amorphous InGaZnO4 of low density (5.53 g/cm³), O atom (bonded to 1 In and 2 Ga; 2.76 Å from the defect) (the higher in coupling of 2 such) at an O vacancy holding one H (charge +1; as H on metal; the missing O was bonded to 2 In, 1 Ga and 1 Zn; nearest metals Ga at 1.7 Å, Zn at 2.0 Å, In at 2.6 Å, In at 2.9 Å and Ga at 3.2 Å)
functional: HSE06 on r2SCAN geometries
remark: such values missed their lab check; a learned potential made the glass
quadrupole coupling C_Q of ¹⁷O: 6.34 MHz